r²SCAN run on amorphous InGaZnO4 (cooled at 3 K/ps), In atom (bonded to 5 O at 2.06 to 2.30 Å), defect-free, quenched sample 2 (remark: such values missed their lab check, which had only other elements; a learned potential made the glass) finished: C_Q(¹¹⁵In) = -279 MHz, EFG asymmetry parameter η = 0.39